Computed values

With PET-OMAD-S (machine-learned potential), we obtain for ordered Na<sub>0.5</sub>Li<sub>0.5</sub>BC (#25) a bulk modulus of 137 GPa.

With PET-OMat-S (machine-learned potential), we obtain for Ag<sub>3</sub>Au<sub>3</sub>Cu (#44) a bulk modulus of 112 GPa.

Calculations on BaPd<sub>4</sub>Ge<sub>4</sub> (#87) with MACE-MPA-0 (machine-learned potential) yield a bulk modulus of 79 GPa.

Calculations on Cr<sub>2</sub>CuC (#59) with PET-OMat-S (machine-learned potential) yield a bulk modulus of 144 GPa.

With SevenNet-0 (machine-learned potential), we obtain for RuRh<sub>3</sub> (#123) a bulk modulus of 253 GPa.

With PBEsol, we obtain for ordered Hf<sub>0.5</sub>Ti<sub>1.5</sub>Ge (#42) (remark: doubtful: it relaxed to a cell whose proportions differ from the given one's by over 8%) a bulk modulus of 137 GPa.

Calculations on FrNa<sub>2</sub>Bi (#59) with PET-MAD-S 1.6 (machine-learned potential) yield a bulk modulus of 11 GPa.

With PBEsol, we obtain for VCrFe<sub>4</sub>Pt<sub>18</sub> (#139) (remark: not the ground state) a bulk modulus of 262 GPa.

Calculations on Fe<sub>8</sub>Ga (#139) with PBEsol yield a bulk modulus of 187 GPa.

With PBEsol, we obtain for MgPd<sub>2</sub>Cu (#225) a bulk modulus of 142 GPa.

Calculations on Mo<sub>3</sub>Rh (#223) with PBEsol yield a bulk modulus of 286 GPa.

With PBEsol, we obtain for YRhCd<sub>4</sub> (#216) a bulk modulus of 98 GPa.